1. NaCaLaZn3O6 in P212121: r2SCAN meta-GGA crystallographic density Dx 5.48 g/cm3, decomposition energy (negative if stable) 38 meV per atom, E_coh 4.66 eV/atom
2. Mo3MnZnO8 in P6_3mc, hexagonal: r2SCAN+U crystallographic density Dx 6.08 g/cm3, decomposition energy (negative if stable) 99 meV per atom
3. ScOBr in Pnma: r2SCAN+rVV10 crystallographic density Dx 3.89 g/cm3, E_coh 5.87 eV/atom
4. Co7Mn in Im-3m, cubic: r2SCAN meta-GGA crystallographic density Dx 8.60 g/cm3, decomposition energy (negative if stable) -12 meV per atom, E_coh 4.61 eV/atom, density of states at the Fermi level 0.72 per eV per atom
5. Ni4TbP2 in P4_2/mnm, tetragonal: r2SCAN meta-GGA crystallographic density Dx 8.48 g/cm3, decomposition energy (negative if stable) 12 meV per atom, density of states at the Fermi level 0.71 per eV per atom
6. BaFe2As2 in I4/mmm: r2SCAN meta-GGA crystallographic density Dx 6.15 g/cm3, decomposition energy (negative if stable) -90 meV per atom, E_coh 4.11 eV/atom, density of states at the Fermi level 0.09 per eV per atom
7. Heusler AlTiRu2: r2SCAN meta-GGA crystallographic density Dx 8.30 g/cm3, decomposition energy (negative if stable) -3 meV per atom, E_coh 6.05 eV/atom, density of states at the Fermi level 0.88 per eV per atom
8. Sr2LaAlGe2O9 in P3m1: r2SCAN meta-GGA crystallographic density Dx 6.35 g/cm3, decomposition energy (negative if stable) 44 meV per atom, E_coh 5.81 eV/atom
9. TcPaGe in Pnma, orthorhombic: r2SCAN meta-GGA crystallographic density Dx 11.83 g/cm3, E_coh 6.05 eV/atom, density of states at the Fermi level 0.691 per eV per atom
10. TiV2O6 in Pnnm: r2SCAN+U crystallographic density Dx 4.51 g/cm3, decomposition energy (negative if stable) 12 meV per atom
11. TiPt2O6 in P-31m, trigonal: r2SCAN+U crystallographic density Dx 9.33 g/cm3, decomposition energy (negative if stable) 93 meV per atom
12. HfSi in Cmcm, orthorhombic: r2SCAN meta-GGA crystallographic density Dx 10.17 g/cm3, decomposition energy (negative if stable) -81 meV per atom, E_coh 6.37 eV/atom, density of states at the Fermi level 0.219 per eV per atom [lab value: HfSi (Pnma): density = 10.28 g/cm³ (X-ray)]
13. GaSiS in R-3m: r2SCAN+D4 crystallographic density Dx 3.37 g/cm3, decomposition energy (negative if stable) 25 meV per atom
14. VBi2Te4 in R-3m, rhombohedral: r2SCAN+rVV10 crystallographic density Dx 7.35 g/cm3, decomposition energy (negative if stable) 38 meV per atom, E_coh 3.20 eV/atom
15. Ru2Ba7O12 in P2_1, monoclinic: r2SCAN meta-GGA crystallographic density Dx 6.05 g/cm3, E_coh 5.26 eV/atom
16. K2Mn3Fe2O10 in C2/m: r2SCAN+U crystallographic density Dx 3.63 g/cm3, decomposition energy (negative if stable) 0 meV per atom
17. CuNd2O4 in Cmce, orthorhombic: r2SCAN+U crystallographic density Dx 7.52 g/cm3, decomposition energy (negative if stable) 43 meV per atom [lab value: CuNd2O4 (tetragonal, I4/mmm): density = 7.3 g/cm³]
18. ScDySe3 in Pnma, orthorhombic: r2SCAN+rVV10 crystallographic density Dx 6.18 g/cm3, decomposition energy (negative if stable) 6 meV per atom
19. Zn2Be4Ni7Si in P4/mmm, tetragonal: r2SCAN meta-GGA crystallographic density Dx 7.31 g/cm3, decomposition energy (negative if stable) 17 meV per atom, E_coh 4.35 eV/atom, density of states at the Fermi level 0.32 per eV per atom
20. Cu8GeS6 in Pmn2_1, orthorhombic: r2SCAN meta-GGA crystallographic density Dx 5.25 g/cm3, decomposition energy (negative if stable) 79 meV per atom, E_coh 3.75 eV/atom [lab value: density = 5.24 g/cm³ (α, experimental density)]
21. NaCa2Ni2V2O12As in P2_1/c, monoclinic: r2SCAN+U crystallographic density Dx 3.94 g/cm3, decomposition energy (negative if stable) 13 meV per atom
22. MgHfPt2Sb2 in I-42d: r2SCAN meta-GGA crystallographic density Dx 10.91 g/cm3, decomposition energy (negative if stable) -80 meV per atom, E_coh 5.05 eV/atom, density of states at the Fermi level 0.00 per eV per atom
23. Ba2AsF in R-3m: r2SCAN meta-GGA crystallographic density Dx 5.09 g/cm3, decomposition energy (negative if stable) 138 meV per atom, E_coh 4.22 eV/atom
24. BaRb5CsSi8O20 in Pm, monoclinic: r2SCAN meta-GGA crystallographic density Dx 3.52 g/cm3, decomposition energy (negative if stable) 27 meV per atom, E_coh 5.68 eV/atom